Q: What does DFT-LDA give for Sn₂Pb₅Si (R3m) (remark: doubtful: the cell and its end members may not have kept one structure)?
A: The energy of mixing ΔE_mix (reference states: SnSi₃ and SnPb₃, both in space group R3m) is 79.46 meV per atom.